Q: What does HSE06 on r²SCAN geometries give for a Ga atom (bonded to 5 O; to 4 O without the defect; 2.40 Å from the defect) at interstitial H (charge -1; as a hydroxyl; nearest metals Ga at 2.3 Å, Ga at 2.4 Å, Zn at 2.4 Å, In at 2.6 Å and Zn at 2.7 Å) in InGaZnO4 with an amorphous structure (remark: such values missed their lab check; a learned potential made the glass; it may ionize in a larger cell; metals trap two of the electrons, and in HSE06 such forms are almost never as stable as charge +1; includes a lasting rearrangement of the glass)?
A: The quadrupole coupling C_Q of ⁷¹Ga is -13.5 MHz.